1. amorphous mixed oxide of indium, gallium and zinc in the atomic proportions 1:1:4, Zn atom (bonded to 4 O at 1.99 to 2.08 Å), melt-quench model no. 6, without defects: r²SCAN (remark: such values missed their lab check; a learned potential made the glass) ⁶⁷Zn quadrupole coupling constant (C_Q) 10.7 MHz, electric-field-gradient (EFG) asymmetry η 0.77
2. amorphous In-Ga-Zn oxide (In:Ga:Zn = 1:3:6), Zn atom (bonded to 4 O; 2.96 Å from the defect) at an O vacancy (charge +2; the missing O was bonded to 4 Zn; nearest metals Zn at 2.4 Å, Zn at 2.8 Å, Zn at 3.0 Å, Zn at 3.1 Å and Ga at 3.6 Å): LAK on r2SCAN geometries (remark: such values missed their lab check; a learned potential made the glass; includes a lasting rearrangement of the glass) ⁶⁷Zn quadrupole coupling constant (C_Q) -23.1 MHz
3. amorphous Ga-Zn mixed oxide with a molar Ga-to-Zn ratio of 2:1, Zn atom (bonded to 5 O; to 3 O without the defect; 2.59 Å from the defect) at interstitial H (charge +1; as a hydroxyl; nearest metals Zn at 2.4 Å, Ga at 2.4 Å, Ga at 2.6 Å, Zn at 2.6 Å and Ga at 2.8 Å): HSE06 on r2SCAN geometries (remark: such values missed their lab check; a learned potential made the glass; includes a lasting rearrangement of the glass) ⁶⁷Zn quadrupole coupling constant (C_Q) 27.8 MHz
4. amorphous In-Zn mixed oxide with a molar In-to-Zn ratio of 1:5, Zn atom (bonded to 4 O; 3.56 Å from the defect) at an O vacancy with one H 2.6 Å away (charge +1; as H on metal; the missing O was bonded to 1 In and 3 Zn; the metals nearest to the vacant site are Zn at 2.4 Å, Zn at 2.6 Å, Zn at 2.7 Å, In at 2.9 Å and Zn at 3.1 Å): r²SCAN (remark: such values missed their lab check; a learned potential made the glass; includes a lasting rearrangement of the glass) ⁶⁷Zn quadrupole coupling constant (C_Q) 14.2 MHz, electric-field-gradient (EFG) asymmetry η 0.29
5. amorphous mixed oxide of indium, gallium and zinc in the atomic proportions 1:1:2, Zn atom (bonded to 4 O; 3.29 Å from the defect) at interstitial H (charge -1; as a hydroxyl; nearest metals Zn at 2.5 Å, Zn at 2.5 Å, Zn at 2.7 Å, Ga at 2.8 Å and In at 3.1 Å): LAK on r2SCAN geometries (remark: such values missed their lab check; a learned potential made the glass; it may ionize in a larger cell; metals trap two of the electrons, and in HSE06 such forms are almost never as stable as charge +1; includes a lasting rearrangement of the glass; the sign means little, as η is near 1) ⁶⁷Zn quadrupole coupling constant (C_Q) -14.1 MHz
6. amorphous InGaZnO4 (cooled at 270 K/ps), Zn atom (bonded to 5 O; to 4 O without the defect; 2.99 Å from the defect) at an O vacancy with one H 4.0 Å away (charge +1; as H on metal; the missing O was bonded to 1 In and 2 Zn; the metals nearest to the vacant site are Zn at 1.8 Å, In at 2.2 Å, Zn at 2.3 Å, In at 2.8 Å and Ga at 3.1 Å): LAK on r2SCAN geometries (remark: such values missed their lab check; a learned potential made the glass; includes a lasting rearrangement of the glass) ⁶⁷Zn quadrupole coupling constant (C_Q) -28.3 MHz
7. amorphous In-Zn mixed oxide with a molar In-to-Zn ratio of 1:2, Zn atom (bonded to 4 O; to 5 O without the defect; 3.47 Å from the defect) at interstitial H (charge -1; as a hydroxyl; nearest metals Zn at 2.2 Å, Zn at 2.2 Å, Zn at 2.6 Å, In at 2.7 Å and In at 2.9 Å): HSE06 on r2SCAN geometries (remark: such values missed their lab check; a learned potential made the glass; it may ionize in a larger cell; metals trap two of the electrons, and in HSE06 such forms are almost never as stable as charge +1) ⁶⁷Zn quadrupole coupling constant (C_Q) 15.4 MHz
8. amorphous In-Ga-Zn oxide (In:Ga:Zn = 2:1:3), Zn atom (bonded to 4 O at 1.93 to 2.16 Å) (the higher in coupling of 2 such), defect-free, quenched sample 6: r²SCAN (remark: such values missed their lab check; a learned potential made the glass) ⁶⁷Zn quadrupole coupling constant (C_Q) 22.0 MHz, electric-field-gradient (EFG) asymmetry η 0.86
9. amorphous Ga-Zn mixed oxide with a molar Ga-to-Zn ratio of 1:2, Zn atom (bonded to 3 O and 1 H; to 4 O without the defect; 1.94 Å from the defect) at an O vacancy holding one H (charge -1; as H on metal; the missing O was bonded to 1 Ga and 3 Zn; nearest metals Ga at 1.8 Å, Zn at 2.1 Å, Zn at 2.2 Å, Zn at 2.8 Å and Zn at 3.2 Å): LAK on r2SCAN geometries (remark: such values missed their lab check; a learned potential made the glass; metals trap two of the electrons, and in HSE06 such forms are almost never as stable as charge +1) ⁶⁷Zn quadrupole coupling constant (C_Q) 37.9 MHz
10. amorphous In-Zn mixed oxide with a molar In-to-Zn ratio of 1:1, Zn atom (bonded to 4 O; 3.52 Å from the defect) at an O vacancy with one H 2.2 Å away (charge -1; as H on metal; the missing O was bonded to 2 In and 1 Zn; the metals nearest to the vacant site are Zn at 1.7 Å, In at 1.7 Å, In at 1.9 Å, Zn at 3.1 Å and Zn at 3.5 Å): LAK on r2SCAN geometries (remark: such values missed their lab check; a learned potential made the glass; it may ionize in a larger cell; metals trap two of the electrons, and in HSE06 such forms are almost never as stable as charge +1) ⁶⁷Zn quadrupole coupling constant (C_Q) 44.0 MHz
11. amorphous mixed oxide of indium, gallium and zinc in the atomic proportions 3:1:2, Zn atom (bonded to 4 O; 3.90 Å from the defect) at an O vacancy (charge +2; the missing O was bonded to 4 In; nearest metals In at 2.3 Å, In at 2.4 Å, In at 2.5 Å, In at 2.6 Å and Ga at 3.5 Å): HSE06 on r2SCAN geometries (remark: such values missed their lab check; a learned potential made the glass) ⁶⁷Zn quadrupole coupling constant (C_Q) -18.8 MHz
12. amorphous Ga-Zn mixed oxide with a molar Ga-to-Zn ratio of 1:1, Zn atom (bonded to 4 O; 2.78 Å from the defect) at interstitial H (charge -1; as H on metal; nearest metals Zn at 1.6 Å, Zn at 2.2 Å, Zn at 2.4 Å, Zn at 2.8 Å and Ga at 2.8 Å): HSE06 on r2SCAN geometries (remark: such values missed their lab check; a learned potential made the glass; usually not the lowest form at this charge; includes a lasting rearrangement of the glass) ⁶⁷Zn quadrupole coupling constant (C_Q) -17.8 MHz